Simulation summary

Pb2Se3 in R-3c, #167 by DFT-HSE06 (remark: doubtful: the cell's symmetry or starting geometry may have kept it from a lower structure) -> calculated energy gap 0.00 eV
Zr2TeSe in P-6m2, #187 by HSE03 -> calculated energy gap 0.00 eV